First-principles data

interstitial O near the a-HfO2/a-SiO2 interface, within amorphous HfO2, 6.0 Å off interface 1, attached to 2 O in charge state q = +2, to 3 Hf in charge state q = -2; HISS (remark: one site in one model; includes a wider rearrangement of the stack; the defect moves or rebonds away from this site; not converged with the cell's size; its depth differs with its charge; the same calculation in HSE06 missed its lab check); effective correlation energy U_eff at charge state 0 0.37 eV; effective correlation energy U_eff at charge state -1 -0.50 eV
vacancy on the Ga site near the interface of SiO2 and GaN (1-100), depth 6.2 Å in GaN from interface 2, 4 N nearest neighbours; r2SCAN (remark: one site in one model; the defect moves or rebonds away from this site; a broken-symmetry spin state; the same calculation in HSE06 missed its lab check); effective correlation energy U_eff at charge state +2 0.05 eV; effective correlation energy U_eff at charge state +1 -0.03 eV
O interstitial near the interface of SiO2 on the (0001) and (000-1) faces of 4H-SiC, model 3, 1.0 Å from interface 1 on the amorphous SiO2 side, Si face (0001) of 4H-SiC, q = 0: 2 Si bonds, q = -2: 2 Si bonds; TASK (remark: one site in one model; its rebonding leaves an atom further out short of a bond; the defect moves or rebonds away from this site; the same calculation in HSE06 missed its lab check); effective correlation energy U_eff at charge state -1 -1.11 eV
Al vacancy near the interface of SiO2 on the polar faces of Al0.25Ga0.75N, depth 5.9 Å into Al0.25Ga0.75N from interface 1 (metal-face Al0.25Ga0.75N(0001)/SiO2 interface), bonded to 4 N; HISS (remark: one site in one model; a broken-symmetry spin state; the same calculation in HSE06 missed its lab check); effective correlation energy U_eff at charge state 0 0.59 eV
interstitial O near the interface of non-crystalline Al2O3 on β-Ga2O3(-201), 0.7 Å into the β-Ga2O3 from interface 1, bonded to 3 Ga at charge +1, bonded to 3 Ga at charge -2; TASK (remark: one site in one model; the defect moves or rebonds away from this site; not converged with the cell's size; its depth differs with its charge; the same calculation in HSE06 missed its lab check); effective correlation energy U_eff at charge state -1 -0.64 eV
Mo_Al near the a-Al2O3/monolayer MoS2 interface, layer: amorphous Al2O3, distance from interface 1: 2.3 Å, bonded atoms: 4 O; r2SCAN+rVV10 (remark: one site in one model; includes a wider rearrangement of the stack; not converged with the cell's size; the same calculation in HSE06 missed its lab check); effective correlation energy U_eff at charge state +2 0.57 eV; effective correlation energy U_eff at charge state +1 1.19 eV
O interstitial near the interfaces of a HfO2/SiO2/Si(001) gate stack, 0.8 Å into the Si from interface 1, the upper (001) face of Si against SiO2, bonded to 2 Si at charge 0, bonded to 2 Si at charge -2; HISS (remark: one site in one model; the defect moves or rebonds away from this site; not converged with the cell's size; its depth differs with its charge; the same calculation in HSE06 missed its lab check); effective correlation energy U_eff at charge state -1 -9.53 eV
interstitial H near the interface of Al2O3 on In-terminated InP(001), 9.1 Å into the InP from interface 1, the upper cation-terminated (001) face of InP against Al2O3, bonded to 1 P at charge +1, bonded to 1 In at charge -1; HISS (remark: one site in one model; its depth differs with its charge; the same calculation in HSE06 missed its lab check); effective correlation energy U_eff at charge state 0 -0.66 eV
H_i near the a-SiO2/1L-MoS2 interface, 0.4 Å from interface 1 on the monolayer MoS2 side, q = +1: bonded to 1 O, q = -1: bonded to 1 S; HSE06+D3(BJ) (remark: one site in one model; includes a wider rearrangement of the stack; its depth differs with its charge; this method missed its lab check); effective correlation energy U_eff at charge state 0 0.13 eV
Ga_Si near the Si3N4/GaN polar-face interfaces, 5.0 Å into the amorphous Si3N4 from interface 2, the N face, (000-1), of GaN against Si3N4, at a site bonded to 4 N; HSE06 (remark: one site in one model; involves a charge at which the stack's own anions bond to each other; this method missed its lab check); effective correlation energy U_eff at charge state 0 0.18 eV
interstitial O2 in amorphous Ga-Zn-O (Ga:Zn = 1:1), mean of void-adjacent sites; HSE06 (relaxed in HSE06) (remark: a learned potential made the glass; not checked against measurements, and a related check on crystals missed); effective electron correlation energy (U) 0.07 eV
interstitial O near the a-ZrO2/a-Al2O3 interface, at a depth of 0.9 Å in amorphous Al2O3 from interface 1, bonded to 2 Al + 1 Zr for q = +2 and to 3 Al for q = -2; HSE06 (remark: one site in one model; the defect moves or rebonds away from this site; not converged with the cell's size; this method missed its lab check); effective correlation energy U_eff at charge state +1 -0.48 eV
Al vacancy near the interface of Si3N4 on the polar faces of Al0.25Ga0.75N, depth 5.8 Å into Al0.25Ga0.75N from interface 1 (metal-face Al0.25Ga0.75N(0001)/Si3N4 interface), bonded to 4 N; HISS (remark: one site in one model; the same calculation in HSE06 missed its lab check); effective correlation energy U_eff at charge state -1 0.57 eV; effective correlation energy U_eff at charge state -2 0.49 eV
substitutional N on the O site in amorphous In-Zn-O (In:Zn = 1:2), O site, original bond lengths Zn–O 1.94 Å, In–O 2.17 Å, In–O 2.17 Å, Zn–O 2.32 Å; HISS (remark: a learned potential made the glass; not checked against measurements, and a related check on crystals missed; a single hole may be bound too weakly; one site in one model; includes a lasting rearrangement of the glass); effective electron correlation energy (U) 1.23 eV
H_i near the SiO2/Si-strained Si0.75Ge0.25(110) interface, 0.3 Å from interface 1 inside Si0.75Ge0.25, charge-dependent bonding: 2 Si at +1, 1 Si at -1; HISS (remark: one site in one model; its rebonding leaves an atom further out short of a bond; the same calculation in HSE06 missed its lab check); effective correlation energy U_eff at charge state 0 -0.61 eV
O vacancy in the interfacial region of orthorhombic Hf0.5Zr0.5O2(100) on amorphous Al2O3, d = 5.8 Å from interface 2 into the orthorhombic Hf0.5Zr0.5O2 layer, nearest neighbours 2 Hf, 1 Zr; r2SCAN (remark: one site in one model; the same calculation in HSE06 missed its lab check); effective correlation energy U_eff at charge state +1 0.44 eV
substitutional N on the O site in amorphous In-Zn-O (In:Zn = 5:1), site-averaged value; r2SCAN (remark: a learned potential made the glass; not checked against measurements, and a related check on crystals missed; a single hole may be bound too weakly); effective electron correlation energy (U) 0.17 eV
H_i near the a-Al2O3/bixbyite In2O3(001) interface, within amorphous Al2O3, 0.6 Å off interface 2, attached to 1 O in charge state q = +1, to 2 Al in charge state q = -1; HISS (remark: one site in one model; its depth differs with its charge; the same calculation in HSE06 missed its lab check); effective correlation energy U_eff at charge state 0 -3.68 eV
interstitial H near the a-La2O3/a-HfO2 interface, within amorphous La2O3, 6.3 Å off interface 2, attached to 1 O in charge state q = +1, to 4 La in charge state q = -1; r2SCAN (remark: one site in one model; the H stays a proton, with its electrons on the stack's own atoms; its depth differs with its charge; the same calculation in HSE06 missed its lab check); effective correlation energy U_eff at charge state 0 -1.93 eV
As vacancy near the Al2O3/GaAs(001) interface with As termination, 9.4 Å into the GaAs from interface 1, the upper As-terminated (001) face of GaAs against Al2O3, at a site bonded to 4 Ga; r2SCAN (remark: one site in one model; the defect moves or rebonds away from this site; not converged with the cell's size; the same calculation in HSE06 missed its lab check); effective correlation energy U_eff at charge state -1 0.39 eV; effective correlation energy U_eff at charge state -2 -0.37 eV
Cu_Ga near the a-Al2O3/a-InGa3Zn2O8 interface, layer: amorphous InGa3Zn2O8, distance from interface 1: 0.4 Å, bonded atoms: 4 O; HSE06 (remark: one site in one model; not converged with the cell's size); effective correlation energy U_eff at charge state -1 1.46 eV
V_Ge near the HfO2/Ge(001) interface, Ge region, 7.5 Å from its upper (001) boundary with HfO2 (interface no. 1), 4 Ge in the site's first coordination shell; HSE06 (remark: one site in one model; a nearby site is lower; a lower state of another sort isn't counted; not converged with the cell's size; this method missed its lab check); effective correlation energy U_eff at charge state -1 0.03 eV
V_O near the SiO2/Si(110) interface, layer: amorphous SiO2, distance from interface 1: 2.4 Å, bonded atoms: 2 Si; r2SCAN (remark: one site in one model; not converged with the cell's size; the same calculation in HSE06 missed its lab check); effective correlation energy U_eff at charge state +1 -2.63 eV
interstitial O in amorphous Ga-Zn-O with an Ga/Zn atomic ratio of 1/2, peroxide site (stable at charge 0), O(1) coordinated by Zn 1.96 Å, Ga 1.98 Å, O(2) by Ga 1.89 Å, Zn 2.08 Å; r2SCAN (remark: a learned potential made the glass; not checked against measurements, and a related check on crystals missed; a single hole may be bound too weakly; one site in one model; the holes would rather be in the valence band); effective electron correlation energy (U) 0.75 eV